DFT results

crystal	space group	system	theory	result	experiment
Zn3S2Se	Cm, monoclinic	-2.4% uniaxial strain along [100], other dimensions held	Stillinger-Weber (force field)	energy relative to the unstrained cell 5.042 meV/atom; uniaxial stress, positive in tension -3.231 GPa	-
RbSnBr3	Pm-3m	-	PBE	calculated band gap 0.60 eV	-
Mo2S3Te	P3m1, trigonal	-	GW (G0W0@PBE)	calculated band gap 0.75 eV	-
Mo2Ta2S5Se3	Pm, monoclinic	-	PBE+D3(BJ)	shortest distance from Mo to its first shell of neighbours 2.416 Å; longest distance from Mo to its first shell of neighbours 2.553 Å	-
Cu	Fm-3m, cubic	-	AM05	bulk modulus 172 GPa	bulk modulus = 140 GPa (cold-drawn)
A-type Lu2O3	-	+1.5% biaxial strain in the (0001) plane, other dimensions held	PET-OMat-S (machine-learned potential)	energy relative to the unstrained cell 7.220 meV/atom; mean in-plane stress, positive in tension 5.796 GPa	-
CuRh4Ta2Ti3	P4mm, tetragonal	-	r2SCAN	density of states within about 0.2 eV of the Fermi level 0.957 states/eV per atom	-
WTaSi4	Cmmm, orthorhombic	-	r2SCAN+rVV10	density of states within about 0.2 eV of the Fermi level 0.226 states/eV per atom	-